DFT results

r2SCAN run on LaCoNiGa5 (space group Imm2) finished: density of states within about 0.4 eV of the Fermi level = 0.397 states/eV per atom, highest zone-centre vibration of the computed cell = 329.6 cm⁻¹, energy of mixing from LaCo2Ga5 and LaNi2Ga5 in the Immm structure = -4.592 meV/atom
r2SCAN run on Mo2Ru2CoIrSi6 (space group Fmm2, #42) finished: density of states within about 0.4 eV of the Fermi level = 0.423 states/eV per atom, highest zone-centre vibration of the computed cell = 382.1 cm⁻¹, energy of mixing from MoRuCoSi3 and MoRuIrSi3 in the Pmm2 structure = -0.719 meV/atom
SCAN+rVV10 run on TaTiVN3 (space group P3, #143) finished: density of states within about 0.4 eV of the Fermi level = 0.279 states/eV per atom
PBEsol run on rutile WO2 (space group P42/mnm) finished: density of states within about 0.4 eV of the Fermi level = 0.268 states/eV per atom, highest zone-centre vibration of the computed cell = 742.3 cm⁻¹
r2SCAN run on La2AuZn3 (space group Pmm2, #25) finished: density of states within about 0.4 eV of the Fermi level = 0.795 states/eV per atom, highest zone-centre vibration of the computed cell = 179.2 cm⁻¹
r2SCAN run on MoAu5 (space group C2/m, #12) finished: density of states within about 0.4 eV of the Fermi level = 0.478 states/eV per atom, spin polarisation near the Fermi level = 18.97 %, highest zone-centre vibration of the computed cell = 184.5 cm⁻¹, largest spin moment on one atom = 1.262 μB
r2SCAN run on Cr3Si-type Nb3Si finished: density of states within about 0.4 eV of the Fermi level = 1.044 states/eV per atom
HSE06 run on LaRu2Ge2N (space group Fmmm, #69) finished: density of states within about 0.4 eV of the Fermi level = 0.263 states/eV per atom, highest zone-centre vibration of the computed cell = 817.9 cm⁻¹
LDA run on In5GaS8 (space group I-4), at 6 GPa finished: density of states within about 0.4 eV of the Fermi level = 0.199 states/eV per atom
HSE06 run on Ru3RhSn8 (space group P422, #89) finished: density of states within about 0.4 eV of the Fermi level = 0.397 states/eV per atom
SG4 run on CaLa2InO (space group P4/mmm) finished: density of states within about 0.4 eV of the Fermi level = 0.552 states/eV per atom
r2SCAN run on NbRu2Fe (space group I4/mmm, #139) (remark: doubtful: the average over energy may be far from the value at the Fermi level itself, and can even change the other way) finished: density of states within about 0.4 eV of the Fermi level = 0.413 states/eV per atom
optB88-vdW run on NbAu4 (space group I4/m) finished: density of states within about 0.4 eV of the Fermi level = 0.766 states/eV per atom
r2SCAN run on ZrTi2CuCd2 (space group I4/mmm, #139), in the ZrTi2CuIn2 lattice finished: density of states within about 0.4 eV of the Fermi level = 0.762 states/eV per atom, spin polarisation near the Fermi level = 13.44 %, largest spin moment on one atom = 1.156 μB
OFR2 run on B2 ScRu finished: density of states within about 0.4 eV of the Fermi level = 0.925 states/eV per atom
r2SCAN+SOC run on Ti3AlCo4 (space group Im-3m) finished: density of states within about 0.4 eV of the Fermi level = 0.461 states/eV per atom, largest spin moment on one atom = 1.162 μB, largest orbital moment on one atom, in size = 0.030 μB
PBEsol run on ScTiIn (space group Cmcm) finished: density of states within about 0.4 eV of the Fermi level = 0.940 states/eV per atom, spin polarisation near the Fermi level = 13.55 %, highest zone-centre vibration of the computed cell = 248.1 cm⁻¹, largest spin moment on one atom = 1.220 μB
HSE06 run on Mg8Cu2AlZn (space group P422, #89), +1% [001] uniaxial strain, lateral dimensions fixed finished: density of states within about 0.4 eV of the Fermi level = 0.316 states/eV per atom
HSE06 run on Mg2Y6Ga3Si (space group I4mm, #107), (001) plane strained biaxially by -2.4% finished: density of states within about 0.4 eV of the Fermi level = 0.475 states/eV per atom, energy relative to the unstrained cell = 7.705 meV/atom, mean in-plane stress, positive in tension = -1.897 GPa
PBEsol run on Sb2GaP3 (space group R3, #146), in the In2GaP3 lattice finished: density of states within about 0.4 eV of the Fermi level = 0.436 states/eV per atom
PBEsol run on Gd2La2ON3 (space group Pm) finished: density of states within about 0.4 eV of the Fermi level = 0.221 states/eV per atom, spin polarisation near the Fermi level = -15.97 %, shear modulus (Hill average) = 85.90 GPa, Young's modulus (Hill average) = 215.5 GPa, highest zone-centre vibration of the computed cell = 476.3 cm⁻¹, largest spin moment on one atom = 6.892 μB
AM05 run on Hf2Pd3Ag (space group P4mm) finished: density of states within about 0.4 eV of the Fermi level = 0.411 states/eV per atom
MS-PBEl run on ordered Ge2.5Si1.5C3 (space group Cm, #8) finished: density of states within about 0.4 eV of the Fermi level = 0.098 states/eV per atom
r2SCAN run on MnFe2Hf3Sb6 (space group P-31m, #162) finished: density of states within about 0.4 eV of the Fermi level = 0.508 states/eV per atom, highest zone-centre vibration of the computed cell = 261.9 cm⁻¹, energy of mixing from MnHfSb2 and FeHfSb2 in the P-3m1 structure = 107.6 meV/atom